## Ni(CH₂CHCH₂)₂(ads) → Ni(CH₂CHCH₂)(CH₂CHCH)(ads) + H(ads) on NiAl(110) with mixed Al/Ni termination
harmonic transition-state theory on RPBE//rev-vdW-DF2 results
log10(k_rev/s⁻¹) at 300 °C, per site at unit coverages: 2.5
log₁₀ of the surface reaction probability per collision from the gas phase at 300 °C: -15.4

## a-HfO₂ (6.7 OH/nm²), reaction O-H* + Hf(MeCp)2Me(OMe) → O-Hf(MeCp)2(OMe)* + CH4 (Hf(MeCp)2Me(OMe) = methoxo(methyl)bis(methylcyclopentadienyl)hafnium) at a full inhibitor layer of (dimethylamino)trimethylsilane (bound by SiMe3(NMe2) + H* → SiC3H9* + C2H7N; 2.5 per nm²), less one molecule per cell,, 1.19 nm² periodic slab, gas held at 10 Pa
transition-state theory on r2SCAN+rVV10 results
remark: not checked against measurements; a spectator ligand has slipped on or left its metal; an unconfirmed saddle; one patch of a glass that a learned potential made; the separated products may be too high; with estimated vibrations
log10 of the net rate per site in s⁻¹ at 150 °C, for this reaction in the absence of competing ones: -9.0
log10 of the net rate per site in s⁻¹ at 250 °C, for this reaction in the absence of competing ones: -8.1
log10 of the net rate per site in s⁻¹ at 350 °C, for this reaction in the absence of competing ones: -7.5

## Co single atom on pristine 1T-phase HfS₂ monolayer, free-standing
HSE06+rVV10 on r2SCAN+rVV10 geometries results
remark: the same calculation in r2SCAN+rVV10 missed its lab check
depth of the deepest binding site below the free-atom energy (positive if bound): 2.68 eV
ΔETS for atom permeation, referenced to the gas-phase atom: -0.20 eV

## O interstitial in amorphous In-Ga-Zn-O (In:Ga:Zn = 1:3:6), at a site where it rests at charge 0 as a peroxide ion, with O bonded to Ga at 1.95 Å, Zn at 2.00 Å, Zn at 2.23 Å, and O bonded to In at 2.31 Å, In at 2.36 Å
DD-PBE0 results
remark: a learned potential made the glass; not checked against measurements, and a related check on crystals missed; a single hole may be bound too weakly; one site in one model; includes a lasting rearrangement of the glass
(−1/−2) defect level below the bottom of the conduction band: 2.11 eV
(−1/−2) defect level above the top of the valence band: 1.55 eV